Compound & Case & Method & Remark & Result \\
\hline
oxygen vacancy near the a-SiO$_2$/a-InGaZnO$_4$ interface & 1.6 Å into the amorphous SiO2 from interface 1, total charge +2, reaction: H in the O vacancy + H on a nearby anion → the vacancy + H2 & DFT (r2SCAN) & one path at one site in one model; an end point may not be fully relaxed; may include a change elsewhere in the stack; more than one step, with one saddle converged; the path dips below its start; only H's modes are counted; not checked against measurements & forward-barrier shift from zero-point motion with hydrogen -0.122 eV; zero-point vibrational energy (ZPVE) correction to the forward barrier height, deuterium case -0.086 eV; zero-point shift of the backward barrier, protium 0.028 eV; zero-point correction to the reverse barrier with deuterium 0.020 eV; zero-point energy contribution to ΔE of reaction, with hydrogen -0.150 eV; ΔZPE of reaction for D -0.106 eV \\
bare (101) surface of anatase TiO$_2$ & ordered monolayer of the thiol C12H23F3S (R-SH → RS* + H*, R = 12,12,12-trifluorododecyl, H* on a surface anion) & optB88-vdW on rev-vdW-DF2 geometries & not checked against measurements; a small difference, which magnifies errors; at one density or more, protons moved, so the layer isn't quite the equation's product & grafting energy per additional molecule between grafting densities of 2.58 and 3.45 nm⁻² (negative = favourable) -1.9 eV; grafting energy per additional molecule between grafting densities of 3.45 and 3.88 nm⁻² (negative = favourable) -2.1 eV \\
wurtzite-type AlN with boron on 8.33% of the cation sites, segregated to every second (0001) plane & σ = 0, Al$_{44}$B$_4$N$_{48}$ cell, lowest unconstrained +P → −P path found for 48 f.u. & r²SCAN+rVV10 & not checked against measurements & polarization switching barrier 85.0 meV per formula unit \\
bare wurtzite ZnO(10-10) & ordered monolayer of the phosphonic acid C4H11O3P (R-PO(OH)2 → RPO3H* + H*, R = butyl, H* on a surface anion), 3.98 molecules per nm², 2 per cell & r²SCAN+rVV10 on rev-vdW-DF2 geometries & not checked against measurements; a proton has passed between the heads, so the equation gives their average form & reaction energy per molecule relative to the uncoated surface and gas-phase molecules (negative = favorable) -3.41 eV \\
otherwise clean AlN(11$\bar{2}$0) surface & reaction NH3(g) + H* → NH2* + H2(g) (exchange with a surface group; the molecule's H atom bonds to the surface group's H atom, and the rest of the molecule stays on the surface) at a surface Al atom, 1.07 nm² surface cell & transition-state theory on HSE06-D3(BJ)//r²SCAN+rVV10 & not checked against measurements; a higher saddle may lie on the way; the barrier may be largely the molecule's release from another site & log rate (base 10, s⁻¹ per free site) with the gas at 1 Torr as the initial state, at 1100 °C 3.5; log rate (base 10, s⁻¹ per free site) with the gas at 1 Torr as the initial state, at 1350 °C 3.4; log rate (base 10, s⁻¹ per free site) with the gas at 1 Torr as the initial state, at 1600 °C 3.3; log10 of the surface reaction rate constant in s⁻¹, starting from the adsorbed state, at 1100 °C 6.8; log10 of the surface reaction rate constant in s⁻¹, starting from the adsorbed state, at 1350 °C 7.8; log10 of the surface reaction rate constant in s⁻¹, starting from the adsorbed state, at 1600 °C 8.5 \\
regular Si-Si bond near the SiO$_2$/Si$_{0.75}$Ge$_{0.25}$(001) interface with Si$_{0.75}$Ge$_{0.25}$ strained to Si & depth in Si$_{0.75}$Ge$_{0.25}$ = 1.6 Å relative to interface 1, first-shell neighbours 1×O, 3×Si & HISS & one site in one model; the same calculation in HSE06 missed its lab check & defect effective U parameter centered on charge state +1 -0.83 eV \\
underdense amorphous InGaZnO$_4$ of density 5.24 g/cm³ & O atom (bonded to 2 In, 1 Ga and 1 Zn; 2.76 Å from the defect) at interstitial H (charge +1; as a hydroxyl; nearest metals In at 2.4 Å, In at 2.6 Å, Ga at 2.9 Å, Ga at 3.0 Å and Zn at 3.2 Å) & DFT (r2SCAN) & not checked against measurements; a learned potential made the glass; without the cell's charged background, about 0.2 eV higher per unit of positive charge; with the core hole its sign may differ & initial-state contribution to the O 1s binding energy shift from the average over O atoms in the defect-free film 0.63 eV; ΔE$_B$(O 1s, initial state) with respect to the same site in the defect-free cell 0.11 eV \\
OH-terminated amorphous Al$_2$O$_3$ (7.2 OH nm⁻²) & reaction O-H* + MoO2Cl2 → O-MoO2Cl* + HCl at a full inhibitor layer of trichloro(propyl)silane (bound by Si(nPr)Cl3 + H* → SiC3H7Cl2* + HCl; 2.7 per nm²), A = 1.11 nm², P = 10 Pa & transition-state theory on HSE06-D3(BJ)//r²SCAN+rVV10 & not checked against measurements; from a constrained structure, not a true saddle; one patch of a glass that a learned potential made; the separated products may be too high; the slab has a lower form; with estimated vibrations & lg(r$_{net}$ / s⁻¹) per site, competing pathways excluded, T = 250 °C -4.3; lg(r$_{net}$ / s⁻¹) per site, competing pathways excluded, T = 400 °C -3.6; lg(r$_{net}$ / s⁻¹) per site, competing pathways excluded, T = 550 °C -3.1 \\